DFT results

compound  symmetry  system  functional  remark  bond length d of the most stretched Ni–Ni pair at a shear strain of 21% [Å]  bond length d of the most stretched Ni–Ni pair at a shear strain of 21.4% [Å]  bond length d of the most stretched Ni–Ni pair at a shear strain of 22.8% [Å]  bond length d of the most stretched Ni–Ni pair at a shear strain of 24.5% [Å]
NiGe  Pnma  MnP-type phase, lattice parameters b < a < c, shear deformation in the (101)[010] system with relaxation of the other stresses  DFT-r2SCAN  the structure may change to another form before the highest stress  3.735  3.767  3.920  3.953